Calculated properties

According to DFT-PBE, a neutral Ca vacancy (next to 6 Ge) in CaGaGe in P63/mmc (36-atom cell) has a density of states within about 0.4 eV of the Fermi level of 0.165 states/eV per atom. At the DFT-PBEsol level, Se on the P site in ordered NbAs0.75P0.25 in Cm (sublattice concentration 1/6) shows a density of states within about 0.4 eV of the Fermi level of 0.278 states/eV per atom. At the DFT-PBEsol level, ordered TiGe0.5Si1.5 in C222 shows a density of states within about 0.4 eV of the Fermi level of 0.355 states/eV per atom. According to DFT-PBEsol, a neutral vacant Fe site in FeNi in P-6m2 (36-atom host supercell) has a density of states within about 0.4 eV of the Fermi level of 1.079 states/eV per atom, a spin polarisation near the Fermi level of -39.18 %, a net spin moment of the cell of 54.2 μB and a largest spin moment on one atom of 2.539 μB. According to DFT (LDA), a 2D sheet of Sn3HfTe8 has a density of states within about 0.4 eV of the Fermi level of 0.500 states/eV per atom. According to DFT-r2SCAN, SnCa2PBr3 in P4/mmm has a density of states within about 0.4 eV of the Fermi level of 0.091 states/eV per atom and a highest zone-centre vibration of the computed cell of 212.0 cm⁻¹. According to revPBE, ordered Hf0.5Ti0.5GeSi in C2 has a density of states within about 0.4 eV of the Fermi level of 0.337 states/eV per atom. At the DFT-PBE level, Br on the Te site in PtSeTe in P3m1 (sublattice concentration 1/9) (remark: doubtful: it relaxed to a cell whose proportions differ from the given one's by over 8%) shows a density of states within about 0.4 eV of the Fermi level of 0.345 states/eV per atom. According to DFT-r2SCAN, ZrHfAs3Se in Cmm2 (+3% biaxial strain in the (110) plane, indexed on the ordered cell) has a density of states within about 0.4 eV of the Fermi level of 0.197 states/eV per atom. According to DFT-PBEsol, NbSi3C4 in P3m1 has a density of states within about 0.4 eV of the Fermi level of 0.311 states/eV per atom. At the WC level, ordered PtGe0.5Si0.5 in Pm shows a density of states within about 0.4 eV of the Fermi level of 0.271 states/eV per atom. According to vdW-DF-C09, Mg substituting for In in InGa2P2Sb in P3m1 (1 in 4) has a density of states within about 0.4 eV of the Fermi level of 0.125 states/eV per atom. At the DFT-PBE level, a neutral N vacancy (next to 6 Ti) in ZrTi5N6 in C2/m (24-atom cell) shows a density of states within about 0.4 eV of the Fermi level of 0.429 states/eV per atom. According to vdW-DF-cx, Cd11Ba in I4_1/amd (remark: doubtful: the average over energy may be far from the value at the Fermi level itself, and can even change the other way) has a density of states within about 0.4 eV of the Fermi level of 0.279 states/eV per atom. At the DFT-r2SCAN level, Ni5Y in P6/mmm shows a density of states within about 0.4 eV of the Fermi level of 0.858 states/eV per atom, a spin polarisation near the Fermi level of -50.96 % and a largest spin moment on one atom of 0.509 μB. According to DFT-PBEsol, fluorite-type CuAl2 has a density of states within about 0.4 eV of the Fermi level of 0.277 states/eV per atom.